{"compound": "SiO2/Si(111) (model 2)", "system": "Si dangling bond (backed by three Si, a centre of the Pb family) near the interface, 1.6 Å into the Si from interface 1", "method": "HSE06", "remark": "one site in one model; this method failed its lab check", "charge transition level above the Si VBM for +1 → 0, at the fixed geometry of the initial charge state [eV]": 0.30, "E_relax after vertical transition (+1 → 0) [eV]": 0.24, "charge transition level above the Si VBM for 0 → +1, at the fixed geometry of the initial charge state [eV]": -0.16, "E_relax after vertical transition (0 → +1) [eV]": 0.23, "1D configuration coordinate offset ΔQ, charge states +1/0 [amu^½ Å]": 2.3}
{"compound": "4H-silicon carbide", "system": "vacancy–vacancy defect pair (V_C–V_C), 4H polytype, charge 0, on the C site with 4 Si at 1.89 Å, atom: C with 4 Si at 1.87 to 1.93 Å, 3.0 Å from the defect", "method": "r2SCAN", "remark": "the vacancy's electrons may be shared out unevenly", "QTAIM atomic charge of C in the ground state [e]": -2.69, "shift in the QTAIM atomic charge of C from its value in the defect-free crystal [e]": 0.04}
{"compound": "the gas-phase ion-pair formation e⁻ + CH2SiMe3 → SiMe3⁺ + CH2⁻ + e⁻", "system": "parent molecule: trimethylsilylmethyl radical", "method": "ωB97M-V//ωB97X-D3(BJ)", "remark": "not checked against measurements", "minimum energy thermochemically required for the reaction at 0 K [eV]": 9.82}
{"compound": "rock salt GaN with Zn on 16.7% of the cation sites and Nb on 8.33% of the cation sites", "system": "stress-free, one quasi-random Ga36Zn8Nb4N48 cell", "method": "r²SCAN+rVV10", "remark": "this method missed its lab check", "energy relative to the wurtzite phase [meV per formula unit]": 685.5}
{"compound": "HCOOH(a) → CHOH(a) + O(a) on the Mo(110) surface with a preadsorbed chlorine density of 5.3 atoms/nm²", "system": "1.12 nm² cell", "method": "harmonic transition-state theory on RPBE//rev-vdW-DF2", "remark": "the layer rearranges into a higher form than its reference, and a lower one may exist; the barrier may be too high, as the path starts above the reactants' lowest state", "log10 of the forward rate constant in s⁻¹ at 200 °C": 11.2, "log10 of the forward rate constant in s⁻¹ at 300 °C": 11.6, "log10 of the forward rate constant in s⁻¹ at 400 °C": 11.8}
{"compound": "a free-standing (001) film of 6 cation layers cut from antipolar orthorhombic (Pbca) ZrO2", "system": "indexed on a 10.1 × 5.3 × 5.1 Å cell, with 5 H2O taken up on each face per 53 Å² cell", "method": "one-shot HSE06 on r²SCAN+rVV10 orbitals and geometries", "remark": "not checked against measurements; some molecules are loosely bound and turn easily; sensitive to the arrangement of H", "ionization energy shift with respect to the bare film (referenced to the bulk band edge, average of both faces) [eV]": -1.13}
{"compound": "Si(100)-(2×1), with one H on each dimer atom", "system": "SiH4 adsorbed, 1.18 nm² cell", "method": "transition-state theory on optB88-vdW//r²SCAN+rVV10", "remark": "not checked against measurements", "lg(k_des/s⁻¹), molecular desorption, T = 150 °C": 11.9, "lg(k_des/s⁻¹), molecular desorption, T = 250 °C": 12.3, "lg(k_des/s⁻¹), molecular desorption, T = 350 °C": 12.6, "lg(k_des/s⁻¹), molecular desorption, T = 450 °C": 12.7}
{"compound": "antipolar Pbca-HfO2 with 18.8% of the host cations replaced by lutetium and 4.69% of the oxygen sites left vacant to compensate", "system": "stress-free, one quasi-random Hf26Lu6O61 cell", "method": "HSE06 on r²SCAN+rVV10 geometries", "remark": "not checked against measurements; the polar phase is strongly distorted; a more distorted form of the stress-free polar phase is lower", "energy of the highest filled state with respect to the polar Pca2_1 phase's, with the anions as the alignment reference [eV]": 0.04, "conduction-band-minimum shift from the polar Pca21 phase's value, anion-aligned [eV]": 0.10}
{"compound": "fluorine interstitial at the coincident-site interface joining RuAl(110) to the Ta-terminated WC-type TaN(0001) face", "system": "one solute atom per 1.51 nm², matched at 6:10 surface cells, rotated by 24.7°, TaN strained by 1.6% and -0.5%", "method": "PBEsol", "remark": "the same calculation in r2SCAN missed its lab check; an idealized interface, with no sites tried inside the TaN; the conductor would break within itself first", "Rice-Wang change in work of separation per solute atom, solute on the RuAl fracture surface (negative if embrittling) [eV]": -2.47}
{"compound": "P substituting for Al at the Σ5 (310)[001] symmetric tilt grain boundary in θ-CuAl2", "system": "one solute atom per 0.91 nm²", "method": "r2SCAN", "remark": "not checked against measurements", "Δ(2γ_int) per solute atom in the Rice-Wang model, solute in the as-cleaved position (negative = embrittling) [eV]": -0.26, "Δ(2γ_int), solute left at its as-cleaved site [J m-2]": -0.05, "E_seg^FS (substitutional in bulk CuAl2 → as-cleaved surface site, negative = bound) [eV]": -0.76}
{"compound": "α-cristobalite SiO2(101) with single silanols (one OH per surface Si) at 4.9 per nm²", "system": "reaction O-SiMe3* + BCl3 → O-BCl2* + SiMe3Cl (inhibitor's displacement; following O-H* + SiMe3(NMe2) → O-SiMe3* + HNMe2; the grafted Si is bonded to one O of the surface), 1.63 nm² cell", "method": "ωB97M-V//r²SCAN+rVV10", "remark": "not checked against measurements", "activation energy from the adsorbed state [eV]": 1.74, "transition state energy with respect to the isolated reactants [eV]": 1.05, "backward barrier from the adsorbed products [eV]": 1.96, "energetic span δE, max(Ej − Ei) with state j after state i, desorption included [eV]": 1.74}
{"compound": "isolated neutral Cl–Cu atom pair", "system": "lowest electronic state found, relative to the separate atoms", "method": "scalar-relativistic ωB97M-V", "remark": "not checked against measurements", "E_int at R = 0.5 Å [eV]": 948.1, "E_int at R = 0.6 Å [eV]": 521.9, "E_int at R = 0.7 Å [eV]": 284.9, "E_int at R = 0.8 Å [eV]": 162.6, "E_int at R = 0.9 Å [eV]": 97.34, "E_int at R = 1 Å [eV]": 60.16}